| compound | system | theory | shortest bond from adsorbate O to surface Cu [Å] | largest change in C-O bond length on adsorption [Å] | largest change in P-O bond length on adsorption [Å] |
|---|---|---|---|---|---|
| PO(OMe)3 adsorbed on bare Cu(111) | undissociated, 1.14 molecules/nm² | r²SCAN+rVV10 | 2.08 | 0.014 | 0.013 |